Simulation summary

bare Mo(110), surface Mo atom (bonded to 10 Mo, and to O of the adsorbate; 0.1 Å above the adsorbate-free surface's top heavy atom; one of 6 alike) beside intact adsorbed RuO4, coverage 0.89 per nm² / r2SCAN ΔSCF on r2SCAN+rVV10 geometries (remark: its lab check passed, but had no case like this; partly dissociated, with a bond stretched by over 18%; at best metastable, as a reacted form is lower) / core-level Mo 3d5/2 binding energy (from the Fermi level, calibrated to one measured line): 227.89 eV / core-level Mo 3d5/2 binding-energy shift (relative to the substrate's own line): -0.01 eV / initial-state part of the Mo 3d5/2 shift (relative to the substrate's own line): 0.17 eV / final-state (screening) part of the Mo 3d5/2 shift (relative to the substrate's own line): -0.18 eV
decomposition of chemisorbed or physisorbed CH₃CHCHC(CH₃)O to surface-bound CH₃CCHC(CH₃)O and H on Al/Ir-terminated IrAl(110) / harmonic transition-state theory on r2SCAN+rVV10//rev-vdW-DF2 (remark: the same calculation in rev-vdW-DF2 missed its lab check on barriers) / log10 of the forward rate constant in s⁻¹ (200 °C): 6.5 / log10 of the forward rate constant in s⁻¹ (300 °C): 7.7 / log10 of the forward rate constant in s⁻¹ (400 °C): 8.5 / log10 of the backward rate constant in s⁻¹ (300 °C, per site at unit coverages): 3.4 / log10 of the reaction probability per collision from the gas (300 °C): 0.0
polar orthorhombic Hf₀.₅Zr₀.₅O₂ (space group Pca2_1) with 12.5% of the cations replaced by In and 12.5% by Nb, stress-free, one quasi-random Hf12Zr12In4Nb4O64 cell / r2SCAN+rVV10 / effective coordination number of Nb: 6.3 / mean bond length of Nb: 2.038 Å / effective coordination number of O: 3.3 / mean bond length of O: 2.124 Å
beta-Si₃N₄, nitrogen vacancies, 6h N site, charge +1, no free-carrier scattering, 1e20 defects/cm³ / HSE06 (partly with r2SCAN force constants) + T-matrix and Boltzmann transport (remark: the same calculation in r2SCAN missed its lab check on dopants that give free carriers; the defect's scattering is probably a little low; this method makes the pure crystal's conductivity far too high; a lower structure may have been missed; this charge state may not be the stable one) / mean phonon-defect scattering rate (2 THz): 2.4 ns⁻¹ / mean phonon-defect scattering rate (3 THz): 150 ns⁻¹ / mean phonon-defect scattering rate (4 THz): 47 ns⁻¹ / mean phonon-defect scattering rate (6 THz): 92 ns⁻¹ / mean phonon-defect scattering rate (8 THz): 97 ns⁻¹ / mean phonon-defect scattering rate (12 THz): 110 ns⁻¹
zinc blende AlN with Cr on 16.7% of the cation sites, stress-free, one quasi-random Al40Cr8N48 cell / HSE06 on r2SCAN+rVV10 geometries (remark: this method missed its lab check) / calculated band gap (counting any defect levels): 1.0 eV
α-cristobalite SiO₂(101) slab with single (Q3) silanols at a coverage of 4.9 nm⁻², N atom (in C6H18N3Zr; bonded to 2 C and Zr; one of 3 alike) of the adsorbed product of the step O-H* + Zr(NMe2)4 → O-Zr(NMe2)3* + HNMe2, coverage 0.61 per nm² / r2SCAN+rVV10 (remark: the product may have lower forms) / shortest bond length N-C: 1.44 Å / longest bond length N-C: 1.45 Å / bond length N-Zr: 2.05 Å / height above the adsorbate-free surface's top heavy atom: 2.3 Å
ZrO₂:Al (Pca2₁, 6.25% cation-site substitution, 1.56% of O sites vacant for charge balance), (111) film at -1% biaxial strain, one quasi-random Zr30Al2O63 cell, single domain, axis 1 the long one and 3 along the polarization as counted from fluorite / LDA (remark: not checked against measurements) / elastic constant C44: 66 GPa / elastic constant C55: 2 GPa / elastic constant C66: 84 GPa
a-InGaZnO₄ (low density, 5.24 g/cc), O atom (bonded to 1 In and 2 Ga; 2.85 Å from the defect) at interstitial H (charge -1; as H on metal; nearest metals Ga at 1.6 Å, Zn at 2.4 Å, Zn at 2.4 Å, Zn at 2.8 Å and In at 3.0 Å) / LAK on r2SCAN geometries (remark: such values missed their lab check; a learned potential made the glass; usually not the lowest form at this charge) / quadrupole coupling C_Q of ¹⁷O: 3.92 MHz
gaseous GaEt3, name: triethylgallium (TEGa) / binary-encounter-Bethe (BEB) theory on Hartree-Fock orbitals with an ωB97M-V threshold (remark: not checked against measurements) / peak total electron-impact ionization cross section: 20.3 Å² / electron energy at the peak of the ionization cross section: 73 eV
V_Si near the SiO₂/Si₀.₇₅Ge₀.₂₅(110) interface (Si₀.₇₅Ge₀.₂₅ pseudomorphic to Si), 4.5 Å into the Si0.75Ge0.25 from interface 2, at a site bonded to 1 Ge + 3 Si, Fermi level at the VBM of Si0.75Ge0.25, against Si / r2SCAN (remark: one site in one model; a broken-symmetry spin state; not checked against measurements) / formation energy (charge 0): 3.44 eV
ferroelectric orthorhombic HfO₂, substitutional titanium on the hafnium site, net spin 0 μB at charge 0 and 1 μB at charge -1 / HISS (remark: such values missed their lab check) / relaxation energy (charge 0, from the geometry of charge -1): 1.17 eV / Huang Rhys factor (charge 0, from the geometry of charge -1): 22 / effective phonon energy (charge 0, along the 0/-1 configuration coordinate): 47 meV / relaxation energy (charge -1, from the geometry of charge 0): 1.24 eV / Huang Rhys factor (charge -1, from the geometry of charge 0): 25 / effective phonon energy (charge -1, along the 0/-1 configuration coordinate): 44 meV
gas-phase ion-pair formation e⁻ + SnH3(vinyl) → SnH3⁻ + C2H3⁺ + e⁻ / PBE0-D3(BJ)//ωB97X-D3(BJ) (remark: not checked against measurements) / thermochemical threshold energy at 0 K: 9.99 eV
first transition state in the aqueous cleavage of the Si-O bond of Si(OH)2-O in the ring Si(OH)2O(Si(OH)2O)2 (a cluster model of strained SiO2) by H3PO4, 3 further explicit waters, etchant at 1 mol/L, associative path; at this point: Si-O forms and H transfer / ωB97M-V/SMD//B3LYP-D4 / Si-O Wiberg bond order (bond to the leaving group): 0.67 / intrinsic atomic orbital charge on the central Si: 1.90 e / intrinsic atomic orbital charge on the leaving O: -1.02 e / Si-O Wiberg bond order (forming bond): 0.28
amorphous Ga-Zn oxide (Ga:Zn = 1:2), Zn atom (bonded to 4 O; 3.85 Å from the defect) at an O vacancy holding one H (charge -1; as H on metal; the missing O was bonded to 4 Zn; nearest metals Zn at 1.6 Å, Zn at 1.8 Å, Zn at 1.9 Å, Zn at 2.1 Å and Zn at 2.9 Å) / HSE06 on r2SCAN geometries (remark: such values missed their lab check; a learned potential made the glass; it may ionize in a larger cell; metals trap two of the electrons, and in HSE06 such forms are almost never as stable as charge +1) / quadrupole coupling C_Q of ⁶⁷Zn: 31.5 MHz
aqueous conversion of [MoO2(H3SiO4)(OH)(H2O)2] (octahedral, singlet, ligand bound by 1 O, protonated at O ×3) to [MoO2(H3SiO4)(OH)(H2O)] (trigonal bipyramidal, singlet, ligand bound by 1 O, protonated at O ×3), balanced by liquid water; ligand, in any protonation state: silicate / ωB97M-V/SMD//B3LYP-D4 with 12 explicit outer waters and a learned potential's vibrations (remark: not checked against measurements; unsure by about 10 kJ/mol) / standard Gibbs energy change at 25 °C: 25.0 kJ/mol
amorphous oxide with a metal composition of In:Ga:Zn = 2:2:1, O atom (bonded to 3 In; 2.89 Å from the defect) at interstitial H (charge +1; as a hydroxyl; nearest metals Ga at 2.4 Å, In at 2.5 Å, Zn at 2.8 Å, Ga at 2.9 Å and In at 3.4 Å) / r2SCAN (remark: not checked against measurements; a learned potential made the glass; without the cell's charged background, about 0.2 eV higher per unit of positive charge; with the core hole its sign may differ) / initial-state O 1s binding-energy shift (relative to its element's mean in the defect-free film): -0.53 eV / initial-state O 1s binding-energy shift (relative to the same atom without the defect): 0.10 eV
clean Si(100)-p(2×2) surface with asymmetric dimers, Cl atom (bonded to Si of the surface; one of 2 alike) of intact adsorbed InCl3, coverage 0.85 per nm² / PBEsol ΔSCF on r2SCAN+rVV10 geometries (remark: its lab check passed, but had no case like this; partly dissociated, with a bond stretched by over 18%; at best metastable, as a reacted form is lower) / core-level Cl 2p3/2 binding energy (from the vacuum level of the adsorbate-free surface, calibrated to one measured line): 204.06 eV
Os [P6₃/mmc, #194], 1/3[-12-10](10-10) slip / r2SCAN (remark: not checked against measurements) / unstable stacking fault energy (relaxed only along the normal): 1580 mJ/m² / fraction of the slip at the energy's maximum (relaxed only along the normal): 0.4 / greatest restoring stress (relaxed only along the normal): 23.95 GPa
hydroxylated α-Al2O3(0001), with 5.1 terminal OH and 5.1 bridging OH per nm², reaction O-H* + Hf(NEtMe)4 → O-Hf(NEtMe)3* + HNEtMe (first ligand exchange), 1.37 nm² cell / ωB97M-V//r2SCAN+rVV10 (remark: not checked against measurements) / adsorption energy before reaction (negative if bound): -0.95 eV / reaction energy (from the separated reactants to the separated products): -1.45 eV / reaction energy (from the separated reactants to the separated products, at the best site found): -1.53 eV / reaction energy (from the separated reactants to the adsorbed products, before desorption): -2.03 eV / desorption energy of the gaseous product: 0.58 eV
amorphous oxide with a metal composition of In:Ga:Zn = 2:1:1, In atom (neighbours O at 2.09, 2.12, 2.21 and 2.23 Å; H at 1.74 Å; nearest metal Zn at 3.28 Å; 1.74 Å from the defect) at interstitial H (charge -1; as H on metal; nearest metals In at 1.7 Å, Zn at 2.3 Å, Ga at 3.0 Å, In at 3.4 Å and In at 3.4 Å) / LAK on r2SCAN geometries (remark: such values missed their lab check, which had only other elements; a learned potential made the glass; usually not the lowest form at this charge) / quadrupole coupling C_Q of ¹¹⁵In: -333 MHz / field-gradient asymmetry η: 0.64
clean m-ZrO₂(-111), Si atom (in SiH3; bonded to 3 H, and to O of the surface) of reacted Si2H6 (split into SiH3 (on O) and SiH3 (on Zr)), coverage 0.75 per nm² / HSE06 ΔSCF on r2SCAN+rVV10 geometries (remark: its lab check passed, but had no case like this; other products may be lower) / core-level Si 2p3/2 binding energy (from the vacuum level of the adsorbate-free surface, calibrated to one measured line): 106.25 eV
gaseous HfCl2(OiPr), name: dichloro(isopropoxo)hafnium / binary-encounter-Bethe (BEB) theory on Hartree-Fock orbitals with an ωB97M-V threshold (remark: not checked against measurements; Hartree-Fock's electronic state may differ from DFT's) / total electron-impact ionization cross section at 50 eV: 17.9 Å² / total electron-impact ionization cross section at 70 eV: 19.1 Å² / total electron-impact ionization cross section at 100 eV: 18.6 Å² / total electron-impact ionization cross section at 200 eV: 14.8 Å² / total electron-impact ionization cross section at 500 eV: 8.72 Å² / total electron-impact ionization cross section at 1000 eV: 5.29 Å²
zinc-blende Ge₀.₅Si₀.₅ [F-43m, #216], substitutional cobalt on the germanium site / r2SCAN (remark: this charge state isn't settled) / Bader charge of the Co atom (defect charge -1): -0.76 e
Ru(0001) substrate with a pseudomorphic Mo coating / rev-vdW-DF2 (remark: the same calculation in r2SCAN+rVV10 missed its lab check on wetting) / energy per atom to add monolayer 1 from the unstrained bulk metal (negative if it wets): 0.17 eV / energy per atom to add monolayer 2 from the unstrained bulk metal: 0.32 eV / energy per atom to add monolayer 3 from the unstrained bulk metal: 0.40 eV / change in surface energy from the first monolayer, against the bulk metal: 0.43 J/m² / binding energy per atom of the first monolayer against free atoms (positive if bound): 6.59 eV / energy per atom to bury the first monolayer under the substrate's top layer: -0.28 eV
gas-phase protolysis Ru(C2H5)Cp(CO)2 + CH3OH → Ru(C2H5)(CH3O)(CO)2 + CpH / PW6B95-D3(BJ)//ωB97X-D3(BJ) (remark: the same calculation in ωB97M-V missed its lab check on activation energies; the saddle lies below the separated products; part of the path wasn't followed, so the barrier may be higher) / activation enthalpy at 298 K (from separated reactants, singlet path): 137.6 kJ/mol
beta-Ga2O3 [C2/m], Ni on Ga's site, charge 0, spin 1/2, on the Ga site with 6 O at a mean 2.00 Å, about C1 symmetry, nucleus: Ni with 6 O at 1.89 to 2.12 Å, part of the defect and with the most spin / PBEsol on HSE06 geometries (remark: transition-metal guests' couplings missed their lab check; much of the isotropic part may be the PAW potential's error; the orbital term is left out, and may be large) / isotropic ⁶¹Ni hyperfine coupling a: 45.2 MHz
gaseous MoCp2Br, name: bromobis(cyclopentadienyl)molybdenum / ωB97M-V//ωB97X-D3(BJ) (remark: not checked against measurements) / vertical electron affinity: 0.79 eV / adiabatic electron affinity: 1.12 eV / anion vertical detachment energy: 1.41 eV
cubic Y₂O₃ [Ia-3, #206], hydrogen interstitial defect, charge -1, C3 symmetry / HSE06 at r2SCAN's lattice / mean distance from H to 4 Y neighbours (for the defect's H): 2.308 Å
B2 NiAl [Pm-3m, #221], substitutional silver on the nickel site / r2SCAN (remark: not checked against measurements) / isotropic principal value of the elastic dipole (positive if it expands the crystal): 9.1 eV
polar orthorhombic (Pca21) ZrO2 with Ce on 12.5% of the cation sites, stress-free, one quasi-random Zr28Ce4O64 cell, lowest unconstrained path found for polarization reversal in 32 formula units / r2SCAN+rVV10 / volume per cation site (at the transition state): 34.82 Å³ / calculated band gap (at the transition state): 2.4 eV
clean ruthenium (0001) surface, ordered monolayer of the sulfonic acid C4H10O3S (R-SO3H → RSO3* + ½ H2, R = butyl) / r2SCAN+rVV10 on rev-vdW-DF2 geometries (remark: not checked against measurements; a small difference, which magnifies errors) / reaction energy per added molecule (on going from 3.17 to 3.97 per nm², negative if favourable): -2.3 eV / reaction energy per added molecule (on going from 3.97 to 4.54 per nm², negative if favourable): -2.8 eV
substitutional Al on the Zr site in the TiN(111)/orthorhombic Hf₀.₅Zr₀.₅O₂/TiN(111) stack with 5.6 extra O atoms per nm², 5.4 Å from the electrode's outer plane at interface 1, in the orthorhombic Hf0.5Zr0.5O2, at a site bonded to 7 O, 6.3×10¹³ per cm² / LAK (remark: one site in one model) / number of Bader electrons that the electrode gains from the defect: -0.36 / Bader charge of the Al atom: 2.59 e